First-principles data

When tungsten dioxide [R3m] is calculated with rev-vdW-DF2, the bulk modulus is 109 GPa. We ran GGA-PBEsol on ScVZn2 [P4/mmm] (spins alternating (001) planes) and found that its density of states within about 0.4 eV of the Fermi level is 0.908 states/eV per atom, its largest spin moment on one atom is 1.116 μB and its energy relative to the ferromagnetic start is 6.46 meV per V atom.